Simulation summary

Formula & Symmetry & Case & Method & Remark & Result \\
\hline
amorphous-phase InGaZnO₄ & - & O atom (bonded to 3 In; 3.21 Å from the defect) at an O vacancy holding one H (charge -1; as H on metal; the missing O was bonded to 1 In and 3 Ga; nearest metals Ga at 2.0 Å, Ga at 2.2 Å, Ga at 2.5 Å, In at 2.5 Å and In at 2.9 Å) & LAK on r2SCAN geometries & such values missed their lab check; a learned potential made the glass; metals trap two of the electrons, and in HSE06 such forms are almost never as stable as charge +1 & ¹⁷O quadrupole coupling C_Q (eQV_zz/h) 5.48 MHz \\
CH₃N(CH)NH₂ adsorbed on the W(110) surface & - & - & r2SCAN+rVV10//rev-vdW-DF2 & the same calculation in rev-vdW-DF2 missed its lab check & reaction energy to form it from the gases CH₄, NH₃ and H₂ 1.51 eV \\
β-Si3N4(0001) with 6.0 NH2 and 6.0 NH per nm² & - & N atom (in C8H24N4Ta; bonded to 2 C and Ta; accepting an H bond from N; one of 4 alike) of the adsorbed product of the step N-H* + Ta(NMe2)5 → N-Ta(NMe2)4* + HNMe2, coverage 0.67 per nm² & r2SCAN+rVV10 & the product may have lower forms & internuclear distance of the nitrogen-carbon bond 1.46 Å; internuclear distance of the nitrogen-tantalum bond 2.10 Å; H···A hydrogen-bond length (accepted from N) 2.40 Å; height relative to the topmost heavy atom of the surface before adsorption 2.6 Å \\
gaseous FeO & - & name: iron monoxide & ωB97X-D3(BJ) & - & R_Fe–O 1.597 Å \\
a-InGaZnO (In:Ga:Zn = 1:3:6) & - & O atom (bonded to 1 In, 1 Ga and 1 Zn; to 1 In, 1 Ga and 2 Zn without the defect; 3.86 Å from the defect) at interstitial H (charge -1; as a hydroxyl; nearest metals Zn at 2.4 Å, Zn at 2.5 Å, Zn at 2.6 Å, Ga at 2.6 Å and Zn at 3.0 Å) & LAK on r2SCAN geometries & such values missed their lab check; a learned potential made the glass; metals trap two of the electrons, and in HSE06 such forms are almost never as stable as charge +1; includes a lasting rearrangement of the glass & ¹⁷O quadrupole coupling C_Q (eQV_zz/h) -3.54 MHz \\
bare Ir(111) slab & - & Al atom (bonded to 2 C, and to 3 Ir of the surface) of intact adsorbed AlEt3, areal coverage of 0.98 per square nanometer & r2SCAN on r2SCAN+rVV10 geometries & partly dissociated, with a bond stretched by over 18% & net Bader charge of the aluminum atom in the ground state 2.20 e; atoms-in-molecules (AIM) charge on Al with the core vacancy present and its charge counted 1.68 e; Bader electron gain ΔN of the adsorbate in response to core ionization (overestimates the transferred charge) 1.25 \\
Ge-Si bond breaking by H2O in the water-solvated Ge(SiH₃)F₂-SiH₃ cluster model of SiGe & - & microsolvated by 3 additional waters, in pure water, direct adduct-free channel & r2SCAN-D4/SMD//B3LYP-D4 & this method missed its lab check; ωB97M-V's barriers for Ge and SiGe are far above those from measured etch rates & Gibbs free energy barrier at 25 °C (largest rise from the reactants or any preceding minimum) 149.7 kJ mol⁻¹; log10 of the pseudo-first-order Eyring rate constant per bond in s⁻¹ at 25 °C in pure water -13.4 \\
regular Si atom (as a self-trapping site) near the interface of monoclinic HfO2(001) on amorphous SiO2 & - & 4-coordinated site (all O) in amorphous SiO₂, 0.6 Å away from interface 1 & r2SCAN & one site in one model; the carrier is trapped on other atoms nearby; the same calculation in HSE06 missed its lab check & disproportionation energy U_eff for 2 D^q → D^(q+1) + D^(q−1), q = +1 0.04 eV; disproportionation energy U_eff for 2 D^q → D^(q+1) + D^(q−1), q = 0 4.47 eV \\
borosilicate glass with an atomic ratio B:Si = 4:15 (modeled as Si₃₀B₈O₇₂) & - & reaction B-O + HF → B-F + H-O of one molecule with one B-O bond, on average for 3 bonds taken as representative & r2SCAN+rVV10 & barely checked against measurements; the glass is a bond-switching model; probably about 0.2 eV too low, to judge by coupled cluster on molecules; at some sites the attacked bond doesn't fully break & energy of the activated complex relative to the free gas and the bare glass 0.63 eV; barrier to reaction from the molecule's energetically most favourable state beside the bond 1.08 eV \\
5-layer stack of WSe2 in AbA BcB AbA BaB CbC stacking & - & stacking sequence read from the bottom up, capital letters denote anions & r2SCAN+rVV10 & - & vertical distance between the adjacent surface atomic planes of layers 1 and 2, counted from the bottom 3.279 Å; vertical distance between the adjacent surface atomic planes of layers 2 and 3, counted from the bottom 3.273 Å; vertical distance between the adjacent surface atomic planes of layers 3 and 4, counted from the bottom 3.259 Å; vertical distance between the adjacent surface atomic planes of layers 4 and 5, counted from the bottom 3.279 Å \\
amorphous HfO₂ with 6.7 OH per 100 Å² of surface & - & MoCl5 adsorbed on a full inhibitor layer of acetylacetone (enol) (bound by Hacac + OH* → C5H7O2* + H2O; 3.3 per nm²), less one molecule per cell,, 1.19 nm² surface unit cell, gas-phase pressure of 10 Pa & transition-state theory on rev-vdW-DF2//r2SCAN+rVV10 & not checked against measurements; one patch of a glass that a learned potential made; with estimated vibrations & log10(equilibrium coverage) of the molecularly adsorbed species at 400 °C, as a fraction of sites and with reactions neglected -8.2 \\
Fe adatom on free-standing graphene with a F-passivated six-atom pore (one ring missing), one F on each of the 6 rim atoms & - & - & HSE06+rVV10 on r2SCAN+rVV10 geometries & the same calculation in r2SCAN+rVV10 missed its lab check & transition-state energy for penetration relative to the free atom 0.52 eV; relative energy of the pass-through transition state (zero: adatom on pristine sheet) 0.66 eV \\
carborundum (SiC) & P6₃mc, No. 186 & mode I cleavage on (101̄0), 4H polytype, interlayer spacing 0.89 Å at the cleavage plane, mixed Si/C termination on both faces & r2SCAN & not checked against measurements & relaxed W_sep (1×1 cell, total for the two surfaces) 6.39 J/m^2; ideal work of separation W_sep to create two unrelaxed surfaces 7.58 J/m^2; σ_max of the rigid traction–separation curve 56.3 GPa; displacement jump at peak traction 0.54 Å; ideal work of separation per severed bond (no relaxation) 3.66 eV \\
GaN & P63mc & Be on Ga's site at the inversion domain boundary of the type IDB* on (10-10), charge -1 & PBEsol on r2SCAN geometries & not checked against measurements & ΔE_seg (site adjacent to the fault plane, nearest position, negative = segregation favored) -0.131 eV \\
the gas-phase reaction PH2(tBu) + HF → PH(tBu)F + H2 & - & - & PBE0-D3(BJ) & not checked against measurements; the barrier from the reactants' complex may be much higher & Δ‡H (one step, 298 K, from separated reactants) 230.3 kJ mol⁻¹; entropy of activation at 298 K and 1 bar (elementary step, from separated reactants) -133 J/(mol K) \\
H interstitial close to the Ge(001)/GeO₂ interface & - & 2.4 Å inside a-GeO₂ from interface 1, O coordination number 1 (q = +1) and 1 (q = -1) & HSE06 & one site in one model; shallow levels aren't counted; the H stays a proton, with its electrons on the stack's own atoms & stable charge state at the Ge VBM 0.00 e; q(EF = EC), Ge -1 e \\
metallic rhodium (Rh) & Fm3̄m, No. 225 & freestanding 1.33-nm-thick (100)-oriented thin film, conduction along [001] at 300 K, 7 atomic planes thick & RPBE on rescaled r2SCAN geometries & not checked against measurements & ballistic conductance per width G/W at -0.2 eV relative to the Fermi level 33.2 G₀/nm; ballistic conductance per width G/W at -0.1 eV relative to the Fermi level 32.5 G₀/nm; ballistic conductance per width G/W at +0.1 eV relative to the Fermi level 32.2 G₀/nm; ballistic conductance per width G/W at +0.2 eV relative to the Fermi level 32.6 G₀/nm \\
wurtzite AlN & P63mc & interstitial O, charge -1, spin 1/2, about Cs symmetry, nucleus: O with 3 Al at 1.73 to 1.96 Å, part of the defect, 2.03 Å from the atom with the most spin & r2SCAN on HSE06 geometries & this charge is never the stable one; in a test radical the isotropic part was over 25% off the all-electron value & isotropic hyperfine parameter a for ¹⁷O -102 MHz; A_dip(¹⁷O) (A∥ = A_iso + 2A_dip) -40.2 MHz \\
reduction half-reaction [VF₂(H₂O)₄]⁺ + e⁻ → [VF₂(H₂O)₄] in water & - & - & r2SCAN-D4/SMD//B3LYP-D4 with 12 explicit outer waters & the method's mean absolute error on like measurements is 0.30 V & standard reduction potential vs. SHE -0.79 V \\
gas-phase reaction Cu(dmamp)2 → Cu(dmamp) + dmamp & - & dmamp: 1-dimethylamino-2-methyl-2-propoxo & PBE0-D3(BJ) & not checked against measurements & bond dissociation enthalpy at 298 K 349.9 kJ mol⁻¹; entropy change of the reaction at 298 K and 1 bar 230 J/(mol K) \\
layered hexagonal (held flat) AlN with Zn on 8.33% of the cation sites and Si on 8.33% of the cation sites & - & clamped to the wurtzite phase's (0001) plane at 0% biaxial strain, one quasi-random Al40Zn4Si4N48 cell & HSE06 on r2SCAN+rVV10 geometries & not checked against measurements & anion-aligned VBM shift from the wurtzite film 0.92 eV; lowest unoccupied eigenvalue with the wurtzite film's set to zero (anion alignment) 0.71 eV \\
Cl-Si(100) surface (2×1, 1 Cl on each dimer atom) & - & etch step (*Si)2(*SiCl)SiCl + Br2(g) → (*Si)2SiBrCl + *SiBrCl (Br2 breaking the Si-Si dimer bond), supercell cross-section 1.18 nm² & HSE06-D3(BJ)//r2SCAN+rVV10 & a ligand bridges two atoms, which the equation doesn't show; its k-points omit Γ, so the gap may be too wide & calculated Eg of the thin slab with adsorbed products, surface states included 1.88 eV \\
monoclinic zirconium oxide & P2₁/c, No. 14 & point defect V_{Zr}, M_tot = 1 μ_B at q = -1, M_tot = 0 μ_B at q = -2, metastable state at q = -1 & DD-r2SCAN & one charge is never the lowest (negative U); the host also self-traps holes; such barriers missed their lab check, and real ones can be far lower & Marcus barrier height for hole trapping at the defect with charge -2 0.09 eV \\
amorphous SiO₂ with 4.1 OH per 100 Å² of surface & - & reaction [C4H10O3P]* + Ru(PhEt)(Et-chd) → [C4H10O3P]Ru(PhEt)* + Et-chd (Ru(PhEt)(Et-chd) = (1-ethyl-1,4-cyclohexadiene)(ethylbenzene)ruthenium) at a full inhibitor layer of butylphosphonic acid (bound by BuPO3H2 + OH* → PC4H10O3* + H2O; 3.4 per nm²), less one molecule per cell,, simulation cell cross-section 1.45 nm² & optB88-vdW//r2SCAN+rVV10 & not checked against measurements; a spectator ligand has slipped on or left its metal; one patch of a glass that a learned potential made; the separated products may be too high; the slab has a lower form & ΔEr for non-interacting reactants going to non-interacting products 2.03 eV \\